According to HSE06, HgBeZnTe3 [P3m1, no. 156] has an effective mass of electrons of 0.11 m_e.

At the r2SCAN level, TlZnInCl6 [P312] shows a lowest optical-branch frequency at the BZ center (negative for an imaginary mode) of 40.23 1/cm.

According to LDA, BaW2O6 [C2/m] has a calculated smallest valence-to-conduction band gap at the same k-point of 1.358 eV.

At the r2SCAN level, Mg2Bi2S4IBr [Cm, no. 8] shows a mean atomic volume of 25 Å3/atom.

At the PBEsol level, ordered Mg0.8Zn0.2O [R3m, no. 160] shows a B0 of 124 GPa.

According to PET-OMAD-S (machine-learned potential), Zn2Si [Fm-3m, no. 225] has a lowest optical-branch frequency at the BZ center (negative for an imaginary mode) of 132.8 1/cm.

According to PBEsol, Pt2CoAl3 [P4/mmm, no. 123] has a B0 of 201 GPa.

At the r2SCAN+SOC level, ZrTi2Ru [P4mm] shows a calculated Eg of 0.0 eV.